Crystal; System; Theory; Remark; Recoil energy at the ejection threshold [eV]; Threshold recoil energy divided by the unrelaxed removal energy
alpha-cristobalite SiO₂ (101) (chlorine coverage: 4.9 atoms/nm²); recoil ejection of SiCl from the surface, kick along the outward normal to the group SiCl as a whole, which has 3 Si-O bonds to the surface and whose Si lies 1.88 Å below the highest atom, 1.63 nm² cell at 0 K; r2SCAN molecular dynamics; "not checked against measurements; a weaker kick already tears the group apart; the threshold for a recoil of one of its atoms alone could be quite different"; 38.0; 2.41